Calculated properties

When Cu₂SiSe₃ [C2] is calculated with r2SCAN+rVV10, the energy of formation is -0.33 eV per atom.
When scandium oxide chloride (ScOCl) [R-3m] is calculated with DFT (r2SCAN), the energy of formation is -3.27 eV per atom. When ScOCl (Pmmn) is measured, the formation enthalpy is -957.3 kJ/mol (298 K).
We ran DFT (r2SCAN) on LaMgSi [I4/mmm] and found that its energy of formation is -0.58 eV per atom.
We ran DFT (PBE) on ScV₄ [P4/nmm] (spin-paired calculation) and found that its energy of formation is 0.07 eV per atom.